DFT results

Nb₃Al in P4/mmm, No. 123 was studied in r²SCAN+rVV10, where its N(E) within ~0.4 eV of EF equals 0.659 states/eV per atom.

Within MS0, TaMn₂Ga in P4/mmm, No. 123 (remark: doubtful: it relaxed to a cell whose proportions differ from the given one's by over 8%) is found to have a N(E) within ~0.4 eV of EF of 0.396 states/eV per atom, a spin polarization P close to the Fermi level of -71.27 % and a maximum local spin moment of 1.071 Bohr magnetons.

Within DFT (PBEsol), pyrite-type NiS₂ in Pa-3, No. 205 is found to have a N(E) within ~0.4 eV of EF of 0.697 states/eV per atom, a Hill-averaged shear modulus GH of 50.01 GPa, a polycrystalline Young's modulus (Hill) of 132.4 GPa, a c11 of 177.7 GPa, a c12 of 98.70 GPa and a c44 of 58.54 GPa.

Cd₂STe in I4₁/amd, No. 141 was studied in DFT (PBEsol), where its N(E) within ~0.4 eV of EF equals 0.315 states/eV per atom and its largest normal-mode wavenumber at the simulation cell's Brillouin-zone center equals 256.2 cm^-1.

TiCoNiAl₃ in I4/mmm, No. 139 was studied in DFT-LDA, where its N(E) within ~0.4 eV of EF equals 0.704 states/eV per atom, its maximum local spin moment equals 0.000 Bohr magnetons and its spin polarization P close to the Fermi level equals -4.00 %.

Within optB86b-vdW, WTlOI₄ in C2/m, No. 12 is found to have a N(E) within ~0.4 eV of EF of 0.527 states/eV per atom.

Within DFT (PBEsol), In₅GaS₈ in I-4, No. 82 (+1% uniaxial strain along [110]) is found to have a N(E) within ~0.4 eV of EF of 0.248 states/eV per atom, a strain energy per atom of 0.472 meV per atom and a tension-positive uniaxial stress of 0.643 GPa.

Within HSE06 hybrid DFT, Ba₂Co₃IrAs₄ in C222, No. 21 is found to have a N(E) within ~0.4 eV of EF of 0.340 states/eV per atom, a spin polarization P close to the Fermi level of 34.87 % and a maximum local spin moment of 2.168 Bohr magnetons.

Within DFT-LDA, HfMn₂Cu₂Zn in Imm2, No. 44 is found to have a N(E) within ~0.4 eV of EF of 0.835 states/eV per atom.

Within HISS, CoGe₂ in Cmce, No. 64 (+5.4% shear strain between [001] and [100]) is found to have a N(E) within ~0.4 eV of EF of 0.234 states/eV per atom, a strain energy per atom of 9.550 meV per atom and a shearing stress (τ) of 4.126 GPa.

Within OFR2, Ta₂MnVPt₄ in Cmmm, No. 65 (remark: doubtful) is found to have a N(E) within ~0.4 eV of EF of 0.652 states/eV per atom, a spin polarization P close to the Fermi level of -6.57 % and a maximum local spin moment of 3.051 Bohr magnetons.

Within HSE06 hybrid DFT, Sc6CuAuIn4 in I4/mmm is found to have a N(E) within ~0.4 eV of EF of 0.476 states/eV per atom and a ΔH_mix relative to Sc₃AuIn₂ (P4/mmm) and Sc₃CuIn₂ (P4/mmm) of -3.729 meV per atom.